Calculated properties

Formula	Symmetry	Method	Shear modulus (Hill average) [GPa]	Young's modulus (Hill average) [GPa]	Elastic constant C11 [GPa]	Elastic constant C12 [GPa]	Elastic constant C44 [GPa]	measured
cubic lead zirconate	Pm-3m	LDA	86.09	223.0	352.4	96.23	65.64	C11 = 180.3 GPa (cubic perovskite, single crystal, paraelectric phase, softened close to the antiferroelectric transition temperature, Brillouin light scattering), C44 = 62.6 GPa (cubic perovskite, single crystal, paraelectric phase, close to the antiferroelectric transition temperature, Brillouin light scattering)